Formula; Symmetry; System; Method; Remark; Result
AuGa₅U; P4/mmm; -; r2SCAN; -; "density 9.72 g/cm³; energy above competing phases 35 meV/atom; cohesive energy 3.59 eV/atom; states at Fermi level 0.37 per eV per atom"
BaCaGa₄O₈; Imm2; -; HSE06; -; calculated least direct gap 4.93 eV
RbNa2P; Pmmn; -; an optimally tuned hybrid (PBE-based, with a spin-orbit correction); -; calculated excess of the least direct gap over the band gap, by the optimally tuned hybrid 0.03 eV
beta-gallia; C2/m; Fe_Ga; the study of a defect (r²SCAN, against HSE06's band edges); -; defect's formation energy in mid-gap, under the growth that favours it 0.33 eV
Co₆GeMn₅; Immm; (123) surface plane; r2SCAN; -; work function 4.41 eV
C₅Hf₂NbTa₂; R3m; neutral V_C, C-rich; r2SCAN; -; defect formation energy 0.23 eV
Ga₃PtY₂; Cm; (20-1) surface plane; r2SCAN; on the first side of (20−1), S next to Y, H to Pt; energy of H2S's fragments side by side in r2SCAN -2.45 eV
Hf₆NiSb₂; P-62m; (10-10) surface plane, no spin; r2SCAN; -; surface energy 1.74 J/m2
CdPd₃; I4/mmm; (111) surface plane; r2SCAN; -; work function 4.66 eV
W2Ni3Si; P63/mmc; (10-10) surface; r2SCAN; -; work function 4.93 eV
Ag3TaS4; P-43m; -; HSE06; -; "calculated least direct gap 3.30 eV; calculated band gap with spin-orbit coupling 2.73 eV"
disilver trioxide; Fdd2; V_O; the study of a defect (r²SCAN, against HSE06's band edges); -; defect's formation energy in mid-gap, under the growth that favours it 0.37 eV